Computed values

Calculations on ordered HfSb0.5As0.5Bi in P4mm with HSE06 hybrid DFT yield an enthalpy of mixing ΔH_mix from the P4/nmm end members HfAsBi and HfSbBi of 33.47 meV per atom.